According to RPBE, Mn2OSe [P-4m2] (remark: doubtful: it includes the strain energy of another functional's geometry) has a formation energy of -0.95 eV per atom. According to r2SCAN, PbHgS2 [P-4m2] has a formation energy of -0.28 eV per atom. At the WC level, LiCAF [P-31m] (remark: doubtful: it includes the strain energy of another functional's geometry) shows a formation energy of -3.25 eV per atom. At the PBE level, Zr2CN [Fd-3m] shows a formation energy of -1.39 eV per atom. At the PW91 level, CuFeSe2 [R-3m] (started as C2/m) (remark: doubtful: it includes the strain energy of another functional's geometry) shows a formation energy of -0.04 eV per atom. According to rev-vdW-DF2, Sr2ZrRuO6 [I4/m] (remark: doubtful: it includes the strain energy of another functional's geometry) has a formation energy of -2.79 eV per atom. At the r2SCAN+rVV10 level, zirconium diselenide [Pca2_1] (remark: doubtful: it includes the strain energy of another functional's geometry) shows a formation energy of -1.45 eV per atom. According to LDA, AuCuSn2 [R3] (remark: doubtful: it includes the strain energy of another functional's geometry) has a formation energy of -0.09 eV per atom. According to r2SCAN+D3(BJ)-ATM, pyrochlore Lu2Zr2O7 has a formation energy of -3.75 eV per atom. At the PBEsol level, Pb4SSe3 [I4/mmm] shows a formation energy of -0.53 eV per atom. Experimentally, TaN (hexagonal) has a formation enthalpy of -251 kJ/mol (298 K). According to PET-OMat-S (machine-learned potential), tantalum nitride [P6_3mc] has a formation energy of -0.75 eV per atom. At the LDA level, Ga2NP [R3m] shows a formation energy of -0.34 eV per atom. At the vdW-DF level, HfTiC [R3m] (remark: doubtful: it includes the strain energy of another functional's geometry) shows a formation energy of -0.71 eV per atom. According to PBEsol, ordered LiTa0.5Nb0.5S3 [R3] has a formation energy of -1.05 eV per atom. At the PET-OMAD-S (machine-learned potential) level, Cd3Zn2S3Se2 [Cm] shows a formation energy of -0.66 eV per atom. According to LDA, Pt4S2SeTe5 [P3m1] has a formation energy of 0.00 eV per atom. At the PBE level, Co2SiWO7 [Cm] (remark: doubtful: it includes the strain energy of another functional's geometry) shows a formation energy of -1.72 eV per atom. At the PBE level, TaMo2 [I4/mmm] shows a formation energy of -0.17 eV per atom. According to r2SCAN+SOC, Y3ScHg4 [Im-3m] (remark: doubtful: it includes the strain energy of another functional's geometry) has a formation energy of -0.64 eV per atom. According to PBEsol, Sr2CaMoO6 [Fm-3m] has a formation energy of -2.72 eV per atom. According to PET-OMat-S (machine-learned potential), orthorhombic zinc silicon nitride has a formation energy of -0.84 eV per atom. According to PBE, MnFeAs [P-62m] has a formation energy of -0.20 eV per atom. According to PBE+U, SrTmMnO4 [Pbcn] has a formation energy of -2.98 eV per atom. At the PET-OMat-S (machine-learned potential) level, GaSc5N6 [P-6m2] shows a formation energy of -1.57 eV per atom. At the PBE level, LuGa2AlO6 [R3] (remark: doubtful: it includes the strain energy of another functional's geometry) shows a formation energy of -2.44 eV per atom. According to SCAN, ordered Ba0.5Ca0.5MnO3 [P4/mmm] (remark: not the ground state; doubtful: it includes the strain energy of another functional's geometry) has a formation energy of -2.57 eV per atom. At the MACE-MPA-0 (machine-learned potential) level, W3NbC4 [P4/mmm] shows a formation energy of 0.04 eV per atom. At the SevenNet-l3i5 (machine-learned potential) level, WCu [R-3m] shows a formation energy of 0.50 eV per atom. At the LDA level, ZrMoSe4 [P2/m] (remark: doubtful: it includes the strain energy of another functional's geometry) shows a formation energy of -0.81 eV per atom. According to PBE+U, KCaCoF6 [P1] has a formation energy of -3.08 eV per atom. At the revPBE level, V3PdCu3Mg [P4mm] shows a formation energy of 0.05 eV per atom. According to r2SCAN, Ag3Cu3In2 [Pm] (remark: doubtful: it includes the strain energy of another functional's geometry) has a formation energy of 0.05 eV per atom.